Simulation summary

| crystal | space group | functional | volume [Å^3/atom] |
|---|---|---|---|
| Sc3InAlN5 | #160 | PET-OMat-S+D3(BJ) (machine-learned potential) | 10.9 |
| Pb3Sn2ZnSe6 | #99 | PET-MAD-S 1.6 (machine-learned potential) | 27.6 |